Computed values

Task: estimate the r²SCAN result for γ-Si3N4 [Fd-3m] (+3% uniaxial strain along [111]).
Answer: strain energy E$_s$ 17.20 meV per atom and stress along the uniaxial loading direction (positive for tension) 22.27 GPa

Q: What does PET-MAD-S 1.6 (machine-learned potential) give for Zr2Ag3 [P4/nmm] (-1% biaxial strain in the (100) plane)?
A: The strain energy E$_s$ is 0.290 meV per atom and the mean in-plane stress (negative in compression) is -0.308 GPa.

Q: What does SevenNet-l3i5 (machine-learned potential) give for beta-gallium oxide ((001) plane strained biaxially by -1%)?
A: The strain energy E$_s$ is 2.164 meV per atom and the mean in-plane stress (negative in compression) is -3.173 GPa.

Task: estimate the mBEEF result for cassiterite (tin dioxide) (under uniaxial strain of -4.5% in the [110] direction, other dimensions fixed).
Answer: strain energy E$_s$ 42.22 meV per atom and stress along the uniaxial loading direction (positive for tension) -24.45 GPa

Task: estimate the GGA-PBEsol result for Al2PSb [Pmc21] (+1.2% uniaxial strain along [001]).
Answer: strain energy E$_s$ 1.339 meV per atom and stress along the uniaxial loading direction (positive for tension) 1.465 GPa

Task: estimate the DFT-LDA result for SnSb$_2$S$_2$Te$_2$ [R3m] (under uniaxial strain of +2.4% in the [1$\bar{1}$00] direction).
Answer: strain energy E$_s$ 2.827 meV per atom and stress along the uniaxial loading direction (positive for tension) 1.440 GPa

Q: What does rVV10 give for In2Ga2S3Se [Cm] (+1% biaxial strain in the (100) plane)?
A: The strain energy E$_s$ is 1.419 meV per atom and the mean in-plane stress (negative in compression) is 0.867 GPa.

Task: estimate the GGA-PBEsol result for AlBNAs [R3m] ((11$\bar{2}$0) plane strained biaxially by -3%).
Answer: strain energy E$_s$ 27.14 meV per atom and mean in-plane stress (negative in compression) -11.94 GPa

Q: What does vdW-DF3-opt1 give for MgAg$_2$GeSe$_4$ [I$\bar{4}$] (under uniaxial strain of +1.6% in the [100] direction)?
A: The strain energy E$_s$ is 0.404 meV per atom and the stress along the uniaxial loading direction (positive for tension) is 0.386 GPa.

Q: What does GGA-PBEsol give for AgCuSc2Se4 [I-42m] (+1.5% uniaxial strain along [001])?
A: The strain energy E$_s$ is 0.368 meV per atom and the stress along the uniaxial loading direction (positive for tension) is 0.321 GPa.

Q: What does SevenNet-l3i5 (machine-learned potential) give for InAlP2 [P-4m2] (+1.5% biaxial strain in the (110) plane, other dimensions held)?
A: The strain energy E$_s$ is 4.905 meV per atom and the mean in-plane stress (negative in compression) is 2.171 GPa.

Task: estimate the PET-OMat-S (machine-learned potential) result for ScZr$_2$MgN [P4/mmm] (under biaxial strain of +2.4% in the (001) plane, other dimensions fixed).
Answer: strain energy E$_s$ 18.18 meV per atom and mean in-plane stress (negative in compression) 6.223 GPa

Q: What does r²SCAN+D3(BJ) give for GaAlP2 [R3m] (+1.5% biaxial strain in the (0001) plane)?
A: The strain energy E$_s$ is 5.680 meV per atom and the mean in-plane stress (negative in compression) is 2.989 GPa.

Task: estimate the SevenNet-0+D3(BJ) (machine-learned potential) result for antimonselite (antimony selenide) ((010) plane strained biaxially by -1%).
Answer: strain energy E$_s$ 0.637 meV per atom and mean in-plane stress (negative in compression) -0.401 GPa

Task: estimate the GGA-PBEsol result for Cd2Hg2ZnSe5 [Cm] (+0.75% biaxial strain in the (001) plane).
Answer: strain energy E$_s$ 0.572 meV per atom and mean in-plane stress (negative in compression) 0.449 GPa

Task: estimate the PBEsol+D3(BJ) result for wurtzite beryllium oxide [P6$_3$mc] ([1$\bar{1}$00], [11$\bar{2}$0] shear strain component = +4.5%).
Answer: strain energy E$_s$ 6.759 meV per atom and τ 7.128 GPa